Computed values

compound; symmetry; case; functional; remark; result; expt.
monoclinic Al4GeO8; C2/m; (20-1) surface plane; r²SCAN; -; ionization potential 8.43 eV; -
Ba2TeO5; Pnma; -; r2SCAN+rVV10; -; mean atomic volume 15.3 Å^3/atom; -
2H-tungsten disulfide; -; -; a photodiode's simulation (drift-diffusion, with HSE06's gap and carriers and r2SCAN+rVV10's spectrum); for evenly absorbed light, since the calculation absorbs none; "bandwidth (BW) as a photodiode 88.11 GHz; saturation photocurrent per unit area 45061.9 A/cm²"; -
monoclinic MgNa2SiO4; Pc; -; Boltzmann equation in r2SCAN; -; "relative coherence contribution to the lattice thermal conductivity at 300 K (BTE, r2SCAN) 8.34 %; ratio of maximum to minimum directional lattice thermal conductivity at 300 K from the Boltzmann transport equation with the r2SCAN functional 1.48; lowest principal lattice thermal conductivity at 300 K from the phonon Boltzmann equation with r2SCAN force constants 5.00 W/mK; average phonon linewidth-to-frequency ratio at 300 K from the Boltzmann transport equation with r2SCAN 2.20 %; r2SCAN BTE lattice thermal conductivity at 300 K, averaged over x, y and z 6.03 W/mK"; -
AcPd2Tl; Pmma; -; r²SCAN; -; "density 11.21 g/cm³; energy above the lowest-energy combination of other phases -34 meV atom⁻¹; cohesive energy per atom 4.17 eV atom⁻¹; DOS at EF 0.39 per eV per atom"; -
orthorhombic Mn4Zr3Ge4; Immm; -; r²SCAN; -; "intermediate-to-maximum principal plasma frequency ratio 0.86; solar absorptance of a flat surface 48 %; visible light transmittance of a film 10 nm thick 26 %; negative of the ratio of the real to the imaginary part of the permittivity at 800 nm 0.00; reflectivity at 800 nm 54 %; difference in reflectivity between polarization directions at a wavelength of 800 nm 3 points"; -
cubic tin disulfide; Fd-3m; -; r2SCAN+rVV10; -; bulk modulus 47 GPa; SnS2 (P-3m1): bulk modulus 27.9 GPa
orthorhombic SnPd2Ba; Pmmn; -; PBEsol; -; "density 7.77 g/cm³; energy above the lowest-energy combination of other phases -10 meV atom⁻¹; DOS at EF 0.63 per eV per atom"; -
orthorhombic NiMo12Si3; Pmmm; -; r²SCAN; -; "elastic shear modulus 139 GPa; E 354 GPa"; -
triclinic CrHoO4Br; P-1; temperature: 300; Boltzmann equation in r2SCAN+U; -; "isotropically averaged lattice contribution to the thermal conductivity at 300 K (DFT+U, r2SCAN functional) 2.19 W/mK; κ_lat along the lowest-conductivity axis (T = 300 K, BTE, r²SCAN+U) 1.86 W/mK; r2SCAN+U Boltzmann-transport phonon thermal conductivity anisotropy factor (highest/lowest direction) at T = 300 K 1.34; mean phonon Γ/ω at 300 K (r2SCAN+U BTE) 3.09 %; coherence fraction κC/κL at 300 K (r2SCAN+U, BTE) 11.38 %"; -
Ta7(P2O7)8; P-1; -; r²SCAN; -; calculated Eg 0.00 eV; -
cubic Mg3CaO4; Pm-3m; -; r²SCAN; -; "r2SCAN-BTE κl ∥ a at 300 K 13.44 W/mK; lattice thermal cond. κ_latt ∥ b (T = 300 K, r2SCAN, Boltzmann eq.) 13.44 W/mK; κph ∥ c (300 K, BTE, r2SCAN) 13.44 W/mK; MFP below which phonons contribute 50% of κ_lat at 300 K (r²SCAN, BTE) 63.3 nm; r2SCAN-BTE orientationally averaged lattice thermal conductivity at 300 K in the isotopically pure limit 13.56 W/mK; Γ_4ph/Γ_total of heat-carrying phonons at 300 K (r2SCAN, BTE) 14.0 %"; -
monoclinic CdEr4S7; Cm; -; r2SCAN+rVV10; -; bulk modulus 86 GPa; -
rhombohedral ordered Bi2Te1.5S1.5; R3m; temperature: 600, bands: hse06, doping: 20; Boltzmann transport in two models of scattering (r2SCAN's bands fitted to HSE06's, with spin-orbit coupling); -; dual-sign Seebeck coefficient at 600 K 0.0 μV K⁻¹; -
Pb2Sb2Te4S; P-3m1; -; HSE06+D3; -; enthalpy of formation -0.29 eV atom⁻¹; -
černýite (copper cadmium tin sulfide); -; temperature: 300; Boltzmann equation in PET-MAD, on a structure that the potential relaxed and DFT didn't; -; "mean lattice thermal conductivity κL at 300 K (BTE, machine learning potential) 5.68 W/mK; lattice thermal conductivity along the most conductive direction at 300 K from the Boltzmann transport equation with a machine-learned potential 5.91 W/mK; Boltzmann-transport lattice thermal conductivity κl along the poorest-conducting direction at 300 K from a machine-learned force field 5.21 W/mK; max/min LTC anisotropy at 300 K (MLIP-BTE) 1.14; mean lattice contribution to the thermal conductivity at 300 K with all elements monoisotopic (Boltzmann equation, machine-learnt potential) 5.74 W/mK; MLIP-predicted mean relative line width of the phonon modes at 300 K from the Peierls-Boltzmann equation 2.42 %"; -